Simulation summary

Within optB88-vdW//r2SCAN+rVV10, the reaction O-H* + Ru(chd)(CO)3 → O-Ru(CO)3(chd·H)* (Ru(chd)(CO)3 = tricarbonyl(1,3-cyclohexadiene)ruthenium) at a full inhibitor layer of butylphosphonic acid (bound by BuPO3H2 + OH* → PC4H10O3* + H2O; 0.7 per nm²) on methylated amorphous SiO2 (a model of SiOCH), with 2.8 Si-CH3 and 1.4 OH per nm² (1.45 nm² cell) (remark: not checked against measurements; a higher saddle may lie on the way; an unconfirmed saddle; one patch of a glass that a learned potential made; the slab may have a lower form) is found to have an E_TS relative to the separated reactants of 2.25 eV, an activation barrier from the adsorbed state of 3.14 eV and an increase in TS energy caused by the inhibitor, relative to the uninhibited surface, each at its best site of 1.88 eV.
Within optB88-vdW//r2SCAN+rVV10, the reaction Hf(NMe2)4 → C8H23HfN4* + H* (by C-H scission; Hf(NMe2)4 = tetrakis(dimethylamido)hafnium) at a full inhibitor layer of 1,2,4-triazole (bound by triazole → C2H3N3*; 2.7 per nm²), less one molecule per cell, on clean (110) facet of W (in-plane cell area 1.48 nm²) (remark: not checked against measurements) is found to have an E_TS relative to the separated reactants of -0.87 eV, an activation barrier from the adsorbed state of 0.94 eV, an increase in TS energy caused by the inhibitor, relative to the uninhibited surface, each at its best site of 2.05 eV and a ΔE, separated reactants → adsorbed products of -2.15 eV.